First-principles data

With r²SCAN, we obtain for Pt8ZnIn5Ga2 [Amm2] (remark: doubtful: the cell and its end members may not have kept one structure) a mixing energy relative to Pt4Zn3Ga and Pt4In3Ga in the I4/mmm structure of 10.27 meV atom⁻¹.